Computed values

Q: What does MACE-MPA-0 (machine-learned potential) give for monoclinic Mn₆Ga₂Al in C2/m, monoclinic (remark: without LO-TO splitting)?
A: The ω_max(Γ) is 299 cm^-1.

Task: estimate the vdW-DF-C09 result for FeNiMn2O6 in R3 (remark: not the ground state).
Answer: net magnetization 1.2 μB per atom

Task: estimate the PBEsol result for orthorhombic Na₂SnCl₄ in Cmmm, orthorhombic (constrained to the Na₂SnBr₄ lattice) (remark: doubtful).
Answer: electron effective mass 0.77 m_e

In experiments on unstrained SiO2 (amorphous, fused silica), the band gap is 9.0 eV (298 K).
Task: estimate the B3LYP result for triclinic silicon(IV) oxide in P1, triclinic (uniaxially strained by -1% along [100]).
Answer: computed band gap E_g 7.8 eV

Q: What does BEEF-vdW give for trigonal W₂TiMoS₈ in P3m1, trigonal (under biaxial strain of +1.6% in the (0001) plane)?
A: The volume per atom is 20 Å3/atom.

Task: estimate the PBEsol result for tetragonal La₂Ru₃CoAl₄ in P-4m2, tetragonal.
Answer: enthalpy of formation -0.4 eV per atom

Task: estimate the r2SCAN result for Ir5Cu2Ni in R-3m (remark: doubtful: it includes the strain energy of another functional's geometry).
Answer: enthalpy of formation 0.3 eV per atom

Task: estimate the PBEsol+SOC result for HfNbRuNi in P4mm (remark: doubtful).
Answer: electronic density of states near the Fermi level (within about 0.2 eV) 0.971 states/eV per atom

Q: What does PBEsol give for WTi2Mo2C5 in R3m?
A: The volume per atom is 10 Å3/atom.

Q: What does MACE-MPA-0 (machine-learned potential) give for tetragonal CaTiPb₂O₆ in P4mm, tetragonal?
A: The volume per atom is 15 Å3/atom.

Task: estimate the r2SCAN result for monoclinic C₃H₉Br₂ISe in C2/c, monoclinic (remark: doubtful).
Answer: directional harmonic mean hole mass ⟨1/m_h*⟩⁻¹ 9.177 m_e

Task: estimate the r2SCAN result for Ni2AgCu5 in C2/m (-2% biaxial strain in the (010) plane) (remark: doubtful).
Answer: total energy per atom referenced to zero strain 8.074 meV/atom